compound; symmetry; case; theory; ε⊥ (normal to the (0001) plane) [%]
Cs2MoI3Br3; P-3m1, #164; biaxially strained by +1% in the (0001) plane; DFT-r2SCAN; -0.366
La2SnBr2; R-3m, #166; biaxially strained by -2% in the (0001) plane; HSE06+D3; 1.894
PuIr3B2; P6/mmm, #191; biaxially strained by +1.6% in the (0001) plane; DFT-PBEsol; -1.161
Sc3Y2Ga2N7; R3m; -2.4% biaxial strain in the (0001) plane; DFT-r2SCAN; 1.134
Bi2Te3; P-3m1, #164; biaxially strained by +2% in the (0001) plane; HSE06+D3; -1.743
CuO; R3m, #160; biaxially strained by +2.4% in the (0001) plane; DFT-r2SCAN; -2.742
V2WN3; P3; -1% biaxial strain in the (0001) plane; DFT-r2SCAN; 0.521
Ti4IrNi3; R-3m; -1.6% biaxial strain in the (0001) plane; DFT-r2SCAN; 2.054
Hf2SnS4Se2; P3m1, #156; biaxially strained by -0.75% in the (0001) plane; r2SCAN+D3(BJ); 0.369
W6Ni7; R-3m, #166; biaxially strained by +1% in the (0001) plane; DFT-r2SCAN; -0.664
ordered PtS0.6Se1.2Te0.2; P3m1, #156; biaxially strained by +1.5% in the (0001) plane; r2SCAN+D3(BJ); -3.130
Zn4Hg3Se3Te4; R3m; -2% biaxial strain in the (0001) plane; DFT-r2SCAN; 1.453
Nb3AlN2; P6_3/mmc, #194; biaxially strained by -1% in the (0001) plane; DFT-r2SCAN; 0.942
YScIn2N4; R3m; +2% biaxial strain in the (0001) plane; DFT-r2SCAN; -1.038